At the WC level, monoclinic intermetallic ScMo₅ in C2/m shows a density of states N(E) averaged over approximately E_F ± 0.2 eV of 0.698 states/eV per atom.
According to SG4, tetragonal TiVGe (titanium vanadium germanide) in P4/nmm has a density of states N(E) averaged over approximately E_F ± 0.2 eV of 0.542 states/eV per atom.
According to rev-vdW-DF2, orthorhombic intermetallic BaAgSn in Imm2 has a density of states N(E) averaged over approximately E_F ± 0.2 eV of 0.364 states/eV per atom.
At the DFT (PBEsol) level, hexagonal Be in P6₃/mmc ([0001]–[112̄0] shear strain: +5.4%) shows a density of states N(E) averaged over approximately E_F ± 0.2 eV of 0.070 states/eV per atom, a Drude ħω_p (rms average over x, y and z) of 5.777 eV, a direction-averaged ρλ of 18.58 10⁻¹⁶ Ω m², a strain energy of 12.35 meV per atom and a shear stress of 9.206 GPa.